compound & system & functional & result \\
\hline
gaseous HNO3⁺ & doublet, in loosely held pieces, cation of: nitric acid & ωB97X-D3(BJ) & zero-point energy 0.615 eV; lowest harmonic wavenumber 131 cm-1; highest harmonic wavenumber 3739 cm-1 \\
gaseous IrH(PF3)4 & name: hydridotetrakis(trifluorophosphine)iridium & ωB97X-D3(BJ) & zero-point energy 1.416 eV \\
gaseous GeH3(NiPr2) & name: (diisopropylamino)germane & ωB97X-D3(BJ) & zero-point energy 5.991 eV \\
gaseous Mo(CO)(PH3)⁺ & sextet, cation of: carbonyl(phosphine)molybdenum & ωB97X-D3(BJ) & zero-point energy 0.936 eV; lowest harmonic wavenumber 41 cm-1; highest harmonic wavenumber 2539 cm-1 \\